Computed values

BEEF-vdW run on Ir1 Pd3 (I4/mmm, #139), neutral Pd-site vacancy (site 1 of 2), 32-atom simulation cell finished: density of electronic states g(E) within roughly 0.4 eV on either side of the Fermi level = 1.507 states/eV per atom
AM05 run on Ca3Cu2O5 (Immm), neutral Cu vacancy, 50-atom cell finished: density of electronic states g(E) within roughly 0.4 eV on either side of the Fermi level = 0.179 states/eV per atom
r2SCAN+D3(BJ)-ATM run on W3MoS3Se5 (Pm) finished: calculated widest DOS gap near the Fermi level EF = 1.006 eV, calculated occupied-unoccupied gap = 1.006 eV
r2SCAN+SOC run on Ca1 La4 Zn5 (P4/mmm, #123) finished: density of electronic states g(E) within roughly 0.2 eV on either side of the Fermi level = 0.870 states/eV per atom
MS1 run on As1 Cu1 O1 Th1 (P4/nmm, #129) finished: density of electronic states g(E) within roughly 0.4 eV on either side of the Fermi level = 0.052 states/eV per atom
PET-OMat-S (machine-learned potential) run on Y6Al2N (Fm-3m), neutral Al vacancy, 36-atom cell, from the pure elements finished: ΔEf = 2.74 eV
r2SCAN run on Ge2 K1 Rb3 Zn2 (Pm, #6), neutral Ge-site vacancy (site 2 of 2), 32-atom simulation cell (remark: doubtful) finished: calculated occupied-unoccupied gap = 0.215 eV
r2SCAN+D3(BJ) run on Br1 Cl3 W1 (C2/m, #12), Te atom occupying a Br lattice site, substitution level 1/6 finished: maximum local spin moment = 0.320 μB